formula & symmetry & case & functional & result \\
\hline
CuGa2Te4 & I-42m & started as Fmm2 & r2SCAN & unit-cell parameter a 5.757 Å; unit-cell edge length c 12.44 Å; density 5.746 g cm⁻³; average nearest-neighbour interatomic distance 2.593 Å; shortest distance between copper and a neighbouring atom 2.579 Å \\
TaVP2O10 & P4mm & at 2 GPa & HSE06 & unit-cell parameter a 6.258 Å; unit-cell edge length c 4.100 Å; density 4.694 g cm⁻³; average nearest-neighbour interatomic distance 1.563 Å; shortest O–neighbor distance in the first coordination shell 1.511 Å; longest O bond length in the first coordination shell 1.789 Å \\
ordered Ru3Al2Si0.5Ge0.5 & C2/m & ε_[100] = +1%, uniaxial & r2SCAN & unit-cell parameter a 8.493 Å; cell length b 5.924 Å; unit-cell edge length c 6.626 Å; density 8.574 g cm⁻³; average nearest-neighbour interatomic distance 2.542 Å; shortest Si–neighbor distance in the first coordination shell 2.499 Å \\
Co3PtNi2 & I41/amd & (001) biaxial strain, ε = +1.2% & PBEsol & unit-cell parameter a 3.628 Å; unit-cell edge length c 20.72 Å; density 11.91 g cm⁻³; average nearest-neighbour interatomic distance 2.469 Å; shortest Pt–neighbor distance in the first coordination shell 2.538 Å; longest Pt bond length in the first coordination shell 2.565 Å \\
Ti3NbW2Ag2 & Pmm2 & P = 3 GPa & r2SCAN & unit-cell parameter a 3.232 Å; cell length b 6.434 Å; unit-cell edge length c 6.328 Å; density 10.35 g cm⁻³; average nearest-neighbour interatomic distance 2.730 Å; average distance from the Ti site to its 14 nearest neighbors 2.956 Å \\
PtNiCu3Al5 & P4mm & - & r2SCAN & unit-cell parameter a 2.960 Å; unit-cell edge length c 14.79 Å; density 7.422 g cm⁻³; average nearest-neighbour interatomic distance 2.546 Å \\
AgCu8 & I4/mmm & - & r2SCAN & unit-cell parameter a 2.648 Å; unit-cell edge length c 31.21 Å; density 9.349 g cm⁻³; average nearest-neighbour interatomic distance 2.517 Å; shortest distance between silver and a neighbouring atom 2.648 Å \\
BaAgNiAl5 & C2 & - & r2SCAN & unit-cell parameter a 8.445 Å; cell length b 10.19 Å; unit-cell edge length c 4.150 Å; density 4.686 g cm⁻³; average nearest-neighbour interatomic distance 2.564 Å \\